Simulation summary

Formula & Space group & Method & Result \\
\hline
hexagonal Zr3W3Ge2Si & P-62m & DFT-HSE06 & single-crystal elastic constant C33 258.6 GPa; single-crystal elastic constant C44 118.1 GPa; Poisson's ratio (Voigt–Reuss–Hill average) 0.300; longitudinal wave speed cL in a polycrystal 5.343 km/s; transverse sound velocity vt of the polycrystalline aggregate 2.857 km/s; Debye temperature from elastic constants 369.3 K \\
2H-CuGaO2 & - & DFT-PBEsol & single-crystal elastic constant C33 497.7 GPa; single-crystal elastic constant C44 30.22 GPa; Poisson's ratio (Voigt–Reuss–Hill average) 0.336; longitudinal wave speed cL in a polycrystal 6.321 km/s; transverse sound velocity vt of the polycrystalline aggregate 3.145 km/s; Debye temperature from elastic constants 473.3 K \\
tetragonal potassium magnesium cadmium arsenide (K2MgCdAs2) & P-4m2 & DFT-PBEsol & single-crystal elastic constant C33 42.97 GPa; single-crystal elastic constant C44 14.04 GPa; Poisson's ratio (Voigt–Reuss–Hill average) 0.237; longitudinal wave speed cL in a polycrystal 3.774 km/s; transverse sound velocity vt of the polycrystalline aggregate 2.215 km/s; Debye temperature from elastic constants 245.0 K \\
HfPtNiSi2 & I-4m2 & GAM & single-crystal elastic constant C33 361.3 GPa; single-crystal elastic constant C44 119.7 GPa; Poisson's ratio (Voigt–Reuss–Hill average) 0.329 \\